Relaxed structures from a DFT study of these cases:
- a 2-atom Mg cluster on bare β-Si3N4(0001)
- a single Mg adatom on bare β-Si3N4(0001)
- a 3-atom Mg cluster on bare β-Si3N4(0001)
- a 4-atom Mg cluster on bare β-Si3N4(0001)
- a 5-atom Mg cluster on bare β-Si3N4(0001)
- a 6-atom Mg cluster on bare β-Si3N4(0001)

They can include metastable forms and reference structures, such as a clean host or a free molecule. Learned potentials proposed many of the starting structures, and made any amorphous part.

A slab (H18Mg2N60Si45), relaxed in rev-vdW-DF2 with the first 60 atoms held:
125
Lattice="13.1581 0 0 -6.5791 11.3953 0 0 0 25.8" pbc="T T F"
H 10.907 0.976 2
H 6.859 1.36 2
H 1.971 1.461 2
H 4.328 4.775 2
H 0.28 5.159 2
H 8.55 5.26 2
H -2.251 8.573 2
H 6.859 8.957 2
H 1.971 9.058 2
H 4.547 1.866 2.36
H -0.658 2.726 2.36
H 9.269 3.005 2.36
H -2.032 5.664 2.36
H 5.922 6.525 2.36
H 2.69 6.803 2.36
H 4.547 9.463 2.36
H -0.657 10.323 2.36
H -3.889 10.601 2.36
N 8.772 0 3.197
Si 10.487 0.212 3.197
Si 7.731 1.379 3.197
Si 1.52 2.207 3.197
N -0.204 2.392 3.197
N 4.609 2.426 3.197
N 8.752 2.779 3.197
N 2.193 3.798 3.197
Si 3.908 4.011 3.197
Si 1.152 5.177 3.197
Si 8.099 6.006 3.197
N -1.97 6.225 3.197
N 6.376 6.19 3.197
N 2.173 6.577 3.197
N -4.386 7.597 3.197
Si -2.672 7.809 3.197
Si 7.731 8.975 3.197
Si 1.52 9.804 3.197
N -0.204 9.989 3.197
N 4.609 10.023 3.197
N -4.406 10.375 3.197
N 4.386 0 4.649
N 10.985 1.02 4.649
N 1.97 1.372 4.649
N 6.782 1.406 4.649
Si 5.059 1.591 4.649
Si -1.152 2.42 4.649
Si 9.251 3.586 4.649
N -2.193 3.798 4.649
N 4.406 4.818 4.649
N 0.203 5.205 4.649
N 8.549 5.171 4.649
Si -1.52 5.39 4.649
Si 5.427 6.218 4.649
Si 2.672 7.384 4.649
N 4.386 7.597 4.649
N -2.173 8.617 4.649
N 1.97 8.969 4.649
N 6.782 9.003 4.649
Si 5.059 9.188 4.649
Si -1.152 10.017 4.649
Si -3.908 11.183 4.649
N 8.77 0.009 6.118
Si 10.511 0.205 6.129
Si 7.736 1.391 6.087
Si 1.533 2.197 6.143
N -0.194 2.399 6.073
N 4.667 2.409 6.138
N 8.727 2.82 6.117
N 2.221 3.799 6.131
Si 3.943 3.991 6.099
Si 1.185 5.192 6.079
Si 8.052 5.998 6.082
N -1.924 6.205 6.137
N 6.334 6.154 6.133
N 2.168 6.624 6.126
N -4.377 7.58 6.124
Si -2.653 7.777 6.085
Si 7.755 8.988 6.059
Si 1.498 9.813 6.082
N -0.241 9.952 6.135
N 4.666 10.022 6.134
N -4.414 10.408 6.132
Si -1.109 2.39 7.532
N 6.821 8.806 7.508
N 10.923 1.058 7.558
N 1.942 1.431 7.634
N 6.836 1.359 7.597
Si 9.242 3.596 7.604
N 4.324 4.849 7.578
N 0.252 5.12 7.553
N 8.581 5.207 7.561
Si -1.456 5.374 7.648
N -2.271 8.599 7.591
N 2.059 9.064 7.551
Si 5.076 1.59 7.689
N 10.965 3.789 7.674
Si 5.394 6.23 7.671
Si 2.66 7.425 7.66
N 4.385 7.643 7.673
Si 5.109 9.228 7.669
Si -1.175 9.991 7.673
Si -3.948 11.242 7.662
N -2.212 11.383 7.664
Si 7.977 8.913 8.732
Si 8.008 1.395 8.835
Si 3.838 3.791 8.847
Si 1.406 5.269 8.814
Si 7.913 6.091 8.85
Si 1.331 9.947 8.809
Si -2.65 7.52 8.851
N -0.289 2.412 9.017
N -4.597 10.396 9.044
N 4.67 2.429 9.087
N 8.863 2.79 9.088
N -1.904 6.113 9.119
N 6.329 6.215 9.098
N 2.121 6.692 9.076
N -0.259 9.906 9.084
N 5.047 10.229 9.055
Si 10.644 0.237 9.211
Si 1.423 2.149 9.306
N 2.194 3.848 9.331
N -4.338 7.521 9.312
N 2.213 11.338 9.279
Mg 0.16 0.021 9.63
Mg 10.935 2.708 9.862

A slab (H18Mg3N60Si45), relaxed in r2SCAN+rVV10 with the first 60 atoms held:
126
Lattice="13.1581 0 0 -6.5791 11.3953 0 0 0 25.8" pbc="T T F"
H 10.907 0.976 2
H 6.859 1.36 2
H 1.971 1.461 2
H 4.328 4.775 2
H 0.28 5.159 2
H 8.55 5.26 2
H -2.251 8.573 2
H 6.859 8.957 2
H 1.971 9.058 2
H 4.547 1.866 2.36
H -0.658 2.726 2.36
H 9.269 3.005 2.36
H -2.032 5.664 2.36
H 5.922 6.525 2.36
H 2.69 6.803 2.36
H 4.547 9.463 2.36
H -0.657 10.323 2.36
H -3.889 10.601 2.36
N 8.772 0 3.197
Si 10.487 0.212 3.197
Si 7.731 1.379 3.197
Si 1.52 2.207 3.197
N -0.204 2.392 3.197
N 4.609 2.426 3.197
N 8.752 2.779 3.197
N 2.193 3.798 3.197
Si 3.908 4.011 3.197
Si 1.152 5.177 3.197
Si 8.099 6.006 3.197
N -1.97 6.225 3.197
N 6.376 6.19 3.197
N 2.173 6.577 3.197
N -4.386 7.597 3.197
Si -2.672 7.809 3.197
Si 7.731 8.975 3.197
Si 1.52 9.804 3.197
N -0.204 9.989 3.197
N 4.609 10.023 3.197
N -4.406 10.375 3.197
N 4.386 0 4.649
N 10.985 1.02 4.649
N 1.97 1.372 4.649
N 6.782 1.406 4.649
Si 5.059 1.591 4.649
Si -1.152 2.42 4.649
Si 9.251 3.586 4.649
N -2.193 3.798 4.649
N 4.406 4.818 4.649
N 0.203 5.205 4.649
N 8.549 5.171 4.649
Si -1.52 5.39 4.649
Si 5.427 6.218 4.649
Si 2.672 7.384 4.649
N 4.386 7.597 4.649
N -2.173 8.617 4.649
N 1.97 8.969 4.649
N 6.782 9.003 4.649
Si 5.059 9.188 4.649
Si -1.152 10.017 4.649
Si -3.908 11.183 4.649
Si 10.495 0.173 6.064
Si 7.738 1.371 6.1
Si 1.489 2.226 6.064
N -0.242 2.368 6.123
N 4.609 2.438 6.076
N 8.762 2.761 6.07
N 2.171 3.815 6.108
Si 3.894 4.024 6.095
Si 1.157 5.218 6.073
Si 8.084 6.009 6.11
N -1.927 6.207 6.113
N 6.353 6.167 6.11
N 2.164 6.624 6.12
N -4.367 7.604 6.102
Si -2.649 7.787 6.115
Si 7.763 8.986 6.07
Si 1.493 9.79 6.076
N -0.231 9.982 6.116
N 4.648 10.002 6.119
N -4.391 10.421 6.126
N 2.19 11.369 6.123
N 10.893 1.024 7.53
N 2.024 1.464 7.539
Si 5.11 1.667 7.524
Si 9.188 3.584 7.521
N 0.21 5.13 7.54
N 8.612 5.203 7.515
N 6.841 8.93 7.537
N 6.826 1.409 7.553
Si -1.185 2.378 7.636
N 4.318 4.809 7.557
Si -1.522 5.396 7.616
Si 5.441 6.165 7.641
N 4.416 7.579 7.636
N -2.17 8.581 7.584
N 1.98 9.004 7.565
Si 5.122 9.16 7.639
Si -1.174 9.977 7.606
Si -3.929 11.23 7.646
N 4.413 0.048 7.732
N 10.932 3.78 7.709
Si 2.696 7.387 7.654
Si 1.292 2.367 8.772
Si 1.359 5.239 8.787
Si -5.151 9.064 8.771
Si 1.393 10.003 8.792
Si 3.909 11.331 8.762
N 4.773 2.484 9.011
N 8.649 2.895 9.007
N 6.411 5.852 8.988
N 2.174 6.593 9.041
N 4.72 9.985 9.045
N -0.219 10.118 9.037
N -0.29 2.334 9.062
Si 3.916 3.969 9.051
Si 8.106 5.996 9.136
N -2.007 6.13 9.055
Si -2.589 7.726 9.103
N -4.428 10.485 9.056
Si 7.755 1.438 9.174
N -4.383 7.644 9.194
N 2.278 11.381 9.248
N 2.139 3.769 9.25
Mg 6.641 3.821 9.366
Mg 5.416 0.479 9.793
Mg 10.046 4.498 9.813

A slab (H18Mg3N60Si45), relaxed in r2SCAN+rVV10 with the first 60 atoms held:
126
Lattice="13.1581 0 0 -6.5791 11.3953 0 0 0 25.8" pbc="T T F"
H 10.907 0.976 2
H 6.859 1.36 2
H 1.971 1.461 2
H 4.328 4.775 2
H 0.28 5.159 2
H 8.55 5.26 2
H -2.251 8.573 2
H 6.859 8.957 2
H 1.971 9.058 2
H 4.547 1.866 2.36
H -0.658 2.726 2.36
H 9.269 3.005 2.36
H -2.032 5.664 2.36
H 5.922 6.525 2.36
H 2.69 6.803 2.36
H 4.547 9.463 2.36
H -0.657 10.323 2.36
H -3.889 10.601 2.36
N 8.772 0 3.197
Si 10.487 0.212 3.197
Si 7.731 1.379 3.197
Si 1.52 2.207 3.197
N -0.204 2.392 3.197
N 4.609 2.426 3.197
N 8.752 2.779 3.197
N 2.193 3.798 3.197
Si 3.908 4.011 3.197
Si 1.152 5.177 3.197
Si 8.099 6.006 3.197
N -1.97 6.225 3.197
N 6.376 6.19 3.197
N 2.173 6.577 3.197
N -4.386 7.597 3.197
Si -2.672 7.809 3.197
Si 7.731 8.975 3.197
Si 1.52 9.804 3.197
N -0.204 9.989 3.197
N 4.609 10.023 3.197
N -4.406 10.375 3.197
N 4.386 0 4.649
N 10.985 1.02 4.649
N 1.97 1.372 4.649
N 6.782 1.406 4.649
Si 5.059 1.591 4.649
Si -1.152 2.42 4.649
Si 9.251 3.586 4.649
N -2.193 3.798 4.649
N 4.406 4.818 4.649
N 0.203 5.205 4.649
N 8.549 5.171 4.649
Si -1.52 5.39 4.649
Si 5.427 6.218 4.649
Si 2.672 7.384 4.649
N 4.386 7.597 4.649
N -2.173 8.617 4.649
N 1.97 8.969 4.649
N 6.782 9.003 4.649
Si 5.059 9.188 4.649
Si -1.152 10.017 4.649
Si -3.908 11.183 4.649
Si 10.481 0.187 6.065
Si 7.725 1.376 6.111
Si 1.511 2.232 6.067
N -0.226 2.373 6.113
N 4.624 2.415 6.094
N 8.778 2.747 6.057
N 2.199 3.827 6.131
Si 3.936 4.012 6.14
Si 1.178 5.221 6.071
Si 8.068 5.99 6.117
N -1.93 6.206 6.116
N 6.349 6.186 6.107
N 2.168 6.633 6.123
N -4.372 7.583 6.138
Si -2.658 7.782 6.074
Si 7.746 8.981 6.073
Si 1.485 9.789 6.081
N -0.238 9.957 6.119
N 4.649 10.024 6.108
N -4.422 10.406 6.109
N 2.174 11.377 6.133
N 10.877 1.051 7.523
N 2.027 1.455 7.532
Si 9.276 3.539 7.496
N 8.51 5.096 7.519
N 0.243 5.159 7.548
N 6.813 8.919 7.541
Si 5.038 1.54 7.565
N 6.809 1.527 7.582
Si -1.146 2.364 7.632
N 4.466 4.777 7.605
Si -1.464 5.383 7.597
Si 5.417 6.262 7.643
N 4.387 7.632 7.623
N -2.202 8.567 7.569
N 2.008 9.043 7.563
Si 5.09 9.209 7.637
Si -1.168 9.985 7.644
Si -3.936 11.216 7.625
N -2.209 11.359 7.578
N -2.17 3.794 7.683
Si 2.673 7.425 7.655
Mg 6.571 3.914 8.211
Si 1.334 2.389 8.77
Si 1.419 5.236 8.789
Si -2.773 7.561 8.8
Si -5.191 9.086 8.77
Si 1.35 10.012 8.798
Si 3.838 11.38 8.767
N 4.671 2.452 8.926
N 8.763 2.866 8.972
N 6.414 5.963 8.953
N -2.03 6.117 9.045
N 2.182 6.619 9.039
N -0.239 10.018 9.041
N 4.68 10.044 9.031
N -4.439 10.477 9.04
N -0.255 2.329 9.051
Si 7.733 1.524 9.21
N 8.784 0.027 9.268
N 2.161 3.785 9.261
Si 4.016 4.003 9.301
Si 8.044 5.955 9.268
N -4.398 7.66 9.257
Mg 9.988 4.426 9.818
Mg 5.621 2.207 10.631

A slab (H18Mg3N60Si45), relaxed in PBEsol with the first 60 atoms held:
126
Lattice="13.1581 0 0 -6.5791 11.3953 0 0 0 25.8" pbc="T T F"
H 10.907 0.976 2
H 6.859 1.36 2
H 1.971 1.461 2
H 4.328 4.775 2
H 0.28 5.159 2
H 8.55 5.26 2
H -2.251 8.573 2
H 6.859 8.957 2
H 1.971 9.058 2
H 4.547 1.866 2.36
H -0.658 2.726 2.36
H 9.269 3.005 2.36
H -2.032 5.664 2.36
H 5.922 6.525 2.36
H 2.69 6.803 2.36
H 4.547 9.463 2.36
H -0.657 10.323 2.36
H -3.889 10.601 2.36
N 8.772 0 3.197
Si 10.487 0.212 3.197
Si 7.731 1.379 3.197
Si 1.52 2.207 3.197
N -0.204 2.392 3.197
N 4.609 2.426 3.197
N 8.752 2.779 3.197
N 2.193 3.798 3.197
Si 3.908 4.011 3.197
Si 1.152 5.177 3.197
Si 8.099 6.006 3.197
N -1.97 6.225 3.197
N 6.376 6.19 3.197
N 2.173 6.577 3.197
N -4.386 7.597 3.197
Si -2.672 7.809 3.197
Si 7.731 8.975 3.197
Si 1.52 9.804 3.197
N -0.204 9.989 3.197
N 4.609 10.023 3.197
N -4.406 10.375 3.197
N 4.386 0 4.649
N 10.985 1.02 4.649
N 1.97 1.372 4.649
N 6.782 1.406 4.649
Si 5.059 1.591 4.649
Si -1.152 2.42 4.649
Si 9.251 3.586 4.649
N -2.193 3.798 4.649
N 4.406 4.818 4.649
N 0.203 5.205 4.649
N 8.549 5.171 4.649
Si -1.52 5.39 4.649
Si 5.427 6.218 4.649
Si 2.672 7.384 4.649
N 4.386 7.597 4.649
N -2.173 8.617 4.649
N 1.97 8.969 4.649
N 6.782 9.003 4.649
Si 5.059 9.188 4.649
Si -1.152 10.017 4.649
Si -3.908 11.183 4.649
Si 10.494 0.176 6.072
Si 7.733 1.368 6.109
Si 1.492 2.225 6.071
N -0.24 2.367 6.129
N 4.608 2.44 6.082
N 8.761 2.759 6.076
N 2.171 3.816 6.12
Si 3.894 4.03 6.104
Si 1.152 5.218 6.082
Si 8.088 6.006 6.117
N -1.927 6.209 6.119
N 6.354 6.167 6.116
N 2.164 6.624 6.127
N -4.366 7.603 6.111
Si -2.648 7.791 6.122
Si 7.76 8.984 6.077
Si 1.496 9.786 6.086
N -0.23 9.982 6.123
N 4.648 10.003 6.125
N -4.391 10.42 6.133
N 2.189 11.367 6.137
N 10.889 1.032 7.539
N 2.034 1.463 7.547
Si 5.104 1.671 7.537
Si 9.189 3.575 7.534
N 8.618 5.202 7.528
N 6.837 8.925 7.548
N 6.825 1.41 7.569
Si -1.176 2.382 7.647
N 4.318 4.815 7.57
N 0.203 5.126 7.551
Si -1.531 5.4 7.628
N 4.417 7.581 7.646
N -2.17 8.583 7.597
N 1.983 8.998 7.577
Si 5.115 9.166 7.65
Si -1.169 9.981 7.617
N 4.413 0.048 7.744
N 10.934 3.78 7.723
Si 5.449 6.171 7.652
Si 2.697 7.377 7.666
Si -3.928 11.222 7.657
Si 1.295 2.369 8.783
Si 1.362 5.232 8.798
Si -5.145 9.063 8.779
Si 1.396 10.008 8.804
Si 3.906 11.331 8.772
N 4.77 2.483 9.037
N 8.652 2.896 9.034
N 6.411 5.855 9.012
N -0.292 2.333 9.09
Si 3.922 3.984 9.077
N -2.009 6.129 9.082
N 2.188 6.587 9.07
Si -2.586 7.735 9.125
N 4.719 9.979 9.073
N -0.224 10.118 9.063
N -4.421 10.489 9.085
Si 7.746 1.436 9.195
Si 8.115 5.99 9.152
N -4.381 7.641 9.226
N 2.145 3.766 9.286
N 2.277 11.387 9.284
Mg 6.64 3.821 9.388
Mg 5.41 0.479 9.815
Mg 10.05 4.493 9.836

A slab (H18Mg3N60Si45), relaxed in rev-vdW-DF2 with the first 60 atoms held:
126
Lattice="13.1581 0 0 -6.5791 11.3953 0 0 0 25.8" pbc="T T F"
H 10.907 0.976 2
H 6.859 1.36 2
H 1.971 1.461 2
H 4.328 4.775 2
H 0.28 5.159 2
H 8.55 5.26 2
H -2.251 8.573 2
H 6.859 8.957 2
H 1.971 9.058 2
H 4.547 1.866 2.36
H -0.658 2.726 2.36
H 9.269 3.005 2.36
H -2.032 5.664 2.36
H 5.922 6.525 2.36
H 2.69 6.803 2.36
H 4.547 9.463 2.36
H -0.657 10.323 2.36
H -3.889 10.601 2.36
N 8.772 0 3.197
Si 10.487 0.212 3.197
Si 7.731 1.379 3.197
Si 1.52 2.207 3.197
N -0.204 2.392 3.197
N 4.609 2.426 3.197
N 8.752 2.779 3.197
N 2.193 3.798 3.197
Si 3.908 4.011 3.197
Si 1.152 5.177 3.197
Si 8.099 6.006 3.197
N -1.97 6.225 3.197
N 6.376 6.19 3.197
N 2.173 6.577 3.197
N -4.386 7.597 3.197
Si -2.672 7.809 3.197
Si 7.731 8.975 3.197
Si 1.52 9.804 3.197
N -0.204 9.989 3.197
N 4.609 10.023 3.197
N -4.406 10.375 3.197
N 4.386 0 4.649
N 10.985 1.02 4.649
N 1.97 1.372 4.649
N 6.782 1.406 4.649
Si 5.059 1.591 4.649
Si -1.152 2.42 4.649
Si 9.251 3.586 4.649
N -2.193 3.798 4.649
N 4.406 4.818 4.649
N 0.203 5.205 4.649
N 8.549 5.171 4.649
Si -1.52 5.39 4.649
Si 5.427 6.218 4.649
Si 2.672 7.384 4.649
N 4.386 7.597 4.649
N -2.173 8.617 4.649
N 1.97 8.969 4.649
N 6.782 9.003 4.649
Si 5.059 9.188 4.649
Si -1.152 10.017 4.649
Si -3.908 11.183 4.649
Si 10.494 0.176 6.078
Si 7.732 1.37 6.115
Si 1.491 2.224 6.078
N -0.243 2.367 6.135
N 4.611 2.437 6.089
N 8.761 2.764 6.084
N 2.171 3.816 6.121
Si 3.896 4.029 6.11
Si 1.152 5.218 6.088
Si 8.087 6.004 6.123
N -1.928 6.206 6.125
N 6.352 6.165 6.122
N 2.165 6.625 6.132
N -4.366 7.603 6.114
Si -2.646 7.79 6.128
Si 7.76 8.986 6.083
Si 1.494 9.785 6.091
N -0.232 9.984 6.127
N 4.65 10.002 6.131
N -4.391 10.423 6.139
N 2.189 11.368 6.136
Si 9.185 3.579 7.55
N 8.617 5.208 7.542
N 10.889 1.024 7.552
N 6.827 1.409 7.582
N 2.026 1.466 7.561
Si 5.106 1.671 7.551
N 4.317 4.811 7.584
N 0.206 5.128 7.561
Si -1.529 5.399 7.638
N -2.169 8.58 7.609
N 6.843 8.93 7.56
N 1.982 9 7.587
Si -1.168 9.979 7.627
Si -1.181 2.377 7.657
N 10.932 3.779 7.734
Si 5.448 6.166 7.664
Si 2.696 7.38 7.675
N 4.418 7.58 7.654
Si 5.121 9.165 7.66
Si -3.931 11.227 7.669
N 4.412 0.046 7.756
Si 1.292 2.352 8.818
Si 1.34 5.24 8.834
Si -5.158 9.071 8.814
Si 1.399 9.987 8.839
Si 3.918 11.338 8.807
N 6.412 5.854 9.029
N -0.301 2.329 9.106
N 4.765 2.482 9.054
N 8.647 2.896 9.052
Si 3.915 3.987 9.1
N -2.002 6.126 9.098
N 2.188 6.589 9.083
Si -2.572 7.738 9.149
N 4.723 9.975 9.089
N -0.223 10.117 9.077
N -4.425 10.499 9.102
Si 7.744 1.431 9.218
Si 8.118 5.993 9.175
N -4.377 7.649 9.242
N 2.131 3.768 9.302
N 2.279 11.379 9.299
Mg 6.633 3.82 9.412
Mg 5.394 0.477 9.851
Mg 10.056 4.483 9.871

A slab (H18Mg3N60Si45), relaxed in PBEsol with the first 60 atoms held:
126
Lattice="13.1581 0 0 -6.5791 11.3953 0 0 0 25.8" pbc="T T F"
H 10.907 0.976 2
H 6.859 1.36 2
H 1.971 1.461 2
H 4.328 4.775 2
H 0.28 5.159 2
H 8.55 5.26 2
H -2.251 8.573 2
H 6.859 8.957 2
H 1.971 9.058 2
H 4.547 1.866 2.36
H -0.658 2.726 2.36
H 9.269 3.005 2.36
H -2.032 5.664 2.36
H 5.922 6.525 2.36
H 2.69 6.803 2.36
H 4.547 9.463 2.36
H -0.657 10.323 2.36
H -3.889 10.601 2.36
N 8.772 0 3.197
Si 10.487 0.212 3.197
Si 7.731 1.379 3.197
Si 1.52 2.207 3.197
N -0.204 2.392 3.197
N 4.609 2.426 3.197
N 8.752 2.779 3.197
N 2.193 3.798 3.197
Si 3.908 4.011 3.197
Si 1.152 5.177 3.197
Si 8.099 6.006 3.197
N -1.97 6.225 3.197
N 6.376 6.19 3.197
N 2.173 6.577 3.197
N -4.386 7.597 3.197
Si -2.672 7.809 3.197
Si 7.731 8.975 3.197
Si 1.52 9.804 3.197
N -0.204 9.989 3.197
N 4.609 10.023 3.197
N -4.406 10.375 3.197
N 4.386 0 4.649
N 10.985 1.02 4.649
N 1.97 1.372 4.649
N 6.782 1.406 4.649
Si 5.059 1.591 4.649
Si -1.152 2.42 4.649
Si 9.251 3.586 4.649
N -2.193 3.798 4.649
N 4.406 4.818 4.649
N 0.203 5.205 4.649
N 8.549 5.171 4.649
Si -1.52 5.39 4.649
Si 5.427 6.218 4.649
Si 2.672 7.384 4.649
N 4.386 7.597 4.649
N -2.173 8.617 4.649
N 1.97 8.969 4.649
N 6.782 9.003 4.649
Si 5.059 9.188 4.649
Si -1.152 10.017 4.649
Si -3.908 11.183 4.649
Si 10.479 0.192 6.072
Si 7.718 1.372 6.12
Si 1.515 2.231 6.075
N -0.223 2.373 6.118
N 4.624 2.417 6.099
N 8.776 2.743 6.061
N 2.199 3.828 6.143
Si 3.938 4.019 6.147
Si 1.174 5.22 6.079
Si 8.072 5.986 6.125
N -1.93 6.207 6.123
N 6.351 6.186 6.114
N 2.168 6.634 6.13
Si -2.656 7.787 6.083
Si 7.742 8.977 6.08
Si 1.488 9.784 6.09
N -0.238 9.956 6.126
N 4.649 10.027 6.113
N -4.425 10.404 6.114
N 2.172 11.375 6.148
N -4.37 7.582 6.152
N 10.873 1.063 7.531
N 2.037 1.452 7.541
Si 9.278 3.528 7.51
N 8.51 5.092 7.535
N 6.806 8.909 7.549
Si 5.029 1.545 7.579
N 6.805 1.528 7.599
Si -1.136 2.368 7.644
N 4.464 4.785 7.616
N 0.241 5.155 7.56
Si -1.47 5.388 7.611
N 4.388 7.635 7.633
N -2.2 8.57 7.583
N 2.013 9.038 7.576
Si 5.082 9.216 7.647
Si -3.938 11.206 7.635
N -2.211 11.357 7.588
N -2.167 3.794 7.7
Si 5.426 6.267 7.654
Si 2.675 7.415 7.667
Si -1.16 9.989 7.657
Mg 6.571 3.906 8.218
Si 1.34 2.393 8.78
Si 1.427 5.229 8.799
Si -2.783 7.558 8.812
Si -5.19 9.08 8.777
Si 1.355 10.019 8.809
Si 3.835 11.384 8.776
N 4.674 2.463 8.947
N 8.759 2.866 8.997
N 6.406 5.945 8.982
N -0.255 2.329 9.078
N -2.03 6.114 9.071
N 2.2 6.614 9.068
N -0.24 10.036 9.068
N 4.682 10.044 9.056
N -4.436 10.475 9.066
Si 7.719 1.52 9.231
N 8.785 0.033 9.305
N 2.171 3.783 9.299
Si 4.027 4.029 9.318
Si 8.049 5.935 9.282
N -4.408 7.65 9.291
Mg 9.993 4.418 9.838
Mg 5.63 2.239 10.659

A slab (H18Mg3N60Si45), relaxed in rev-vdW-DF2 with the first 60 atoms held:
126
Lattice="13.1581 0 0 -6.5791 11.3953 0 0 0 25.8" pbc="T T F"
H 10.907 0.976 2
H 6.859 1.36 2
H 1.971 1.461 2
H 4.328 4.775 2
H 0.28 5.159 2
H 8.55 5.26 2
H -2.251 8.573 2
H 6.859 8.957 2
H 1.971 9.058 2
H 4.547 1.866 2.36
H -0.658 2.726 2.36
H 9.269 3.005 2.36
H -2.032 5.664 2.36
H 5.922 6.525 2.36
H 2.69 6.803 2.36
H 4.547 9.463 2.36
H -0.657 10.323 2.36
H -3.889 10.601 2.36
N 8.772 0 3.197
Si 10.487 0.212 3.197
Si 7.731 1.379 3.197
Si 1.52 2.207 3.197
N -0.204 2.392 3.197
N 4.609 2.426 3.197
N 8.752 2.779 3.197
N 2.193 3.798 3.197
Si 3.908 4.011 3.197
Si 1.152 5.177 3.197
Si 8.099 6.006 3.197
N -1.97 6.225 3.197
N 6.376 6.19 3.197
N 2.173 6.577 3.197
N -4.386 7.597 3.197
Si -2.672 7.809 3.197
Si 7.731 8.975 3.197
Si 1.52 9.804 3.197
N -0.204 9.989 3.197
N 4.609 10.023 3.197
N -4.406 10.375 3.197
N 4.386 0 4.649
N 10.985 1.02 4.649
N 1.97 1.372 4.649
N 6.782 1.406 4.649
Si 5.059 1.591 4.649
Si -1.152 2.42 4.649
Si 9.251 3.586 4.649
N -2.193 3.798 4.649
N 4.406 4.818 4.649
N 0.203 5.205 4.649
N 8.549 5.171 4.649
Si -1.52 5.39 4.649
Si 5.427 6.218 4.649
Si 2.672 7.384 4.649
N 4.386 7.597 4.649
N -2.173 8.617 4.649
N 1.97 8.969 4.649
N 6.782 9.003 4.649
Si 5.059 9.188 4.649
Si -1.152 10.017 4.649
Si -3.908 11.183 4.649
Si 10.48 0.191 6.078
Si 7.719 1.376 6.125
Si 1.514 2.23 6.081
N -0.226 2.372 6.125
N 4.625 2.415 6.105
N 8.78 2.747 6.069
N 2.199 3.828 6.144
Si 1.174 5.221 6.085
Si 8.071 5.985 6.131
N -1.931 6.204 6.128
N 6.348 6.188 6.119
N 2.169 6.635 6.135
Si -2.655 7.785 6.088
Si 7.743 8.978 6.085
Si 1.486 9.785 6.095
N -0.24 9.957 6.132
N 4.652 10.025 6.12
N -4.423 10.407 6.121
N 2.172 11.376 6.148
Si 3.939 4.018 6.152
N -4.37 7.582 6.153
N 10.874 1.053 7.545
Si 9.277 3.531 7.524
N 8.506 5.093 7.545
N 2.03 1.455 7.554
Si 5.03 1.549 7.593
N 6.809 1.534 7.611
N 4.467 4.778 7.627
N 0.242 5.156 7.57
Si -1.468 5.388 7.62
N 4.388 7.634 7.642
N -2.201 8.569 7.592
N 6.814 8.913 7.562
N 2.009 9.04 7.585
Si -3.941 11.212 7.646
N -2.21 11.36 7.601
Si -1.14 2.362 7.654
N -2.168 3.793 7.709
Si 5.424 6.263 7.665
Si 2.672 7.419 7.677
Si 5.09 9.214 7.658
Si -1.163 9.987 7.667
Mg 6.571 3.902 8.234
Si 1.336 2.378 8.814
Si 1.408 5.237 8.833
Si -2.767 7.571 8.846
Si -5.202 9.089 8.812
Si 1.356 9.998 8.842
Si 3.852 11.385 8.81
N 4.678 2.461 8.972
N 8.763 2.863 9.015
N 6.406 5.95 8.999
N -0.264 2.324 9.095
N -2.027 6.114 9.086
N 2.193 6.621 9.082
N -0.243 10.03 9.083
N 4.691 10.036 9.075
N -4.435 10.483 9.084
N 8.791 0.022 9.317
Si 7.726 1.515 9.255
N 2.16 3.783 9.31
Si 8.046 5.942 9.315
N -4.401 7.658 9.307
Si 4.024 4.025 9.351
Mg 10 4.411 9.878
Mg 5.616 2.172 10.695
